Calculated properties

scandium aluminum nitride (Sc₂AlN₃) in P6₃/mmc, no. 194 by DFT (r2SCAN) => density 3.58 g/cm³, energy above competing phases 239 meV/atom, cohesive energy 6.09 eV/atom
SiAs₂S₅ in P-1, no. 2 by r2SCAN+rVV10 => density 2.94 g/cm³, energy above competing phases 9 meV/atom, cohesive energy 3.67 eV/atom
HfSbSiSe6 in P21/c by r2SCAN+rVV10 => density 5.65 g/cm³, energy above competing phases 28 meV/atom, cohesive energy 4.13 eV/atom, states at Fermi level 0.13 per eV per atom
zinc chromium sulfide (Zn₂CrS₄) in Pnnm, no. 58 by r2SCAN+rVV10 => density 4.09 g/cm³, energy above competing phases 116 meV/atom, cohesive energy 3.61 eV/atom
hafnium tin oxide (HfSn₃O₅) in P2₁/c, no. 14 by r2SCAN+rVV10 => density 6.72 g/cm³, energy above competing phases 82 meV/atom, cohesive energy 5.66 eV/atom
zinc indium nitride (Zn₃InN₃) in P4₂/nmc, no. 137, non-spin-polarized by DFT (r2SCAN) => density 6.56 g/cm³, cohesive energy 2.88 eV/atom, states at Fermi level 0.008 per eV per atom
NiBTe₃ in R-3, no. 148 by DFT (r2SCAN) => density 6.33 g/cm³, energy above competing phases 66 meV/atom, cohesive energy 3.60 eV/atom, states at Fermi level 0.13 per eV per atom
barium ruthenium oxide (Ba₃RuO₅) in P4/mmm, no. 123 by DFT (r2SCAN) => density 6.57 g/cm³, energy above competing phases 0 meV/atom, cohesive energy 5.36 eV/atom, states at Fermi level 0.19 per eV per atom
NiAs-type CoSb by r2SCAN+rVV10 => density 9.09 g/cm³, cohesive energy 3.94 eV/atom, states at Fermi level 0.487 per eV per atom; vs measured: density = 8.72 g/cm³ (hexagonal)
Ba₄BiSbTe in I2₁2₁2₁, no. 24 by optB86b-vdW => density 5.88 g/cm³, energy above competing phases 1 meV/atom
GaAl3O6 in P-3m1 by DFT (r2SCAN) => density 4.41 g/cm³, energy above competing phases 278 meV/atom, cohesive energy 5.79 eV/atom
ScTi3N5 in Cm by DFT (r2SCAN) => density 4.38 g/cm³, energy above competing phases 56 meV/atom, cohesive energy 6.42 eV/atom
silver tin arsenide (Ag₃Sn₆As) in P2/m, no. 10 by DFT (r2SCAN) => density 6.57 g/cm³, energy above competing phases 60 meV/atom, cohesive energy 3.06 eV/atom, states at Fermi level 0.17 per eV per atom
copper hafnium oxide (Cu₃HfO₅) in P1, no. 1 by DFT (r2SCAN) => density 7.48 g/cm³, energy above competing phases 162 meV/atom, cohesive energy 5.20 eV/atom
Lu2MoO5 in C2/m by DFT (r2SCAN) => density 8.60 g/cm³, energy above competing phases 68 meV/atom, cohesive energy 6.72 eV/atom
niobium copper boride (Nb₅CuB₃) in Cmcm, no. 63 by DFT (r2SCAN) => density 7.96 g/cm³, energy above competing phases 55 meV/atom, cohesive energy 6.61 eV/atom, states at Fermi level 0.33 per eV per atom
Cu-In compound Cu₆In in R-3m, no. 166 by DFT (r2SCAN) => density 8.87 g/cm³, energy above competing phases 17 meV/atom, cohesive energy 3.68 eV/atom, states at Fermi level 0.30 per eV per atom
manganese titanium nitride (MnTi₂N₂) in P4/nmm, no. 129 by DFT (r2SCAN) => density 5.75 g/cm³, energy above competing phases 47 meV/atom, cohesive energy 5.94 eV/atom, states at Fermi level 0.47 per eV per atom
Co-Pb compound CoPb in P6₃/mmc, no. 194 by DFT (r2SCAN) => density 11.48 g/cm³, energy above competing phases 360 meV/atom, cohesive energy 3.41 eV/atom, states at Fermi level 0.40 per eV per atom
InSn3Sb in C2/m by r2SCAN+rVV10 => density 5.61 g/cm³, cohesive energy 3.19 eV/atom, states at Fermi level 0.013 per eV per atom
Zr₂GeO₂ in P-1, no. 2 by DFT (r2SCAN) => density 6.37 g/cm³, energy above competing phases 77 meV/atom, cohesive energy 6.71 eV/atom, states at Fermi level 0.17 per eV per atom
manganese iridium oxide (Mn₂IrO₆) in P321, no. 150 by r2SCAN+U => density 7.25 g/cm³, energy above competing phases 67 meV/atom, states at Fermi level 0.14 per eV per atom
Mn₁₃Si₁₁N₂₄ in P-4, no. 81 by DFT (r2SCAN) => density 4.43 g/cm³, energy above competing phases 20 meV/atom, cohesive energy 5.33 eV/atom, states at Fermi level 0.03 per eV per atom
chromium carbide (Cr₃C₂) in Pnma, no. 62, non-spin-polarized by DFT (r2SCAN) => density 6.93 g/cm³, cohesive energy 5.11 eV/atom, states at Fermi level 0.658 per eV per atom; vs measured: Cr3C2 (D5_10 type, Pnma): density = 6.7 g/cm³ (X-ray); Cr3C2 (Pnma): cohesive energy = 5.59 eV per atom (from measured formation heat and elemental cohesive energies)